When TiTl2F6 (space group No. 164) is calculated with PBE0, the V/N is 17 Å³/atom.

When HfSiAs (space group P4/nmm) is calculated with PBEsol, the total magnetic moment per atom is 0.0 μB/atom.

We ran LDA on H in Ir doped with 50 ppm Ti under −1.5 GPa at T = 600 °C (remark: positive pressure is hydrostatic tension) and found that its energy barrier to migration is 0.520 eV, its binding energy E_b of the trap site is 0.133 eV, its log10 of the apparent diffusivity in m²/s is -9.660 and its log10 of the apparent Sieverts' law constant in mol/(m³ Pa^0.5) is -4.31.

When SnLi6Ge2O9 (space group No. 5) is calculated with r2SCAN, the formation energy is -2.1 eV per atom.

When ThAl2CaO6 (space group No. 26) is calculated with DD-r2SCANH with spin-orbit coupling, the computed energy gap is 7.6 eV.

We ran RPBE on the Ga2NiLa (131) surface (space group No. 65) and found that its adsorption energy of intact N2 (RPBE) is -0.36 eV.

We ran r2SCAN on BiNaK2Br6 (space group No. 14) and found that its V/N is 34 Å³/atom.

When the Pt4RaCs (111) surface (space group No. 216) (alt. termination) is calculated with r2SCAN+rVV10, the specific surface energy is 0.9 J m-2.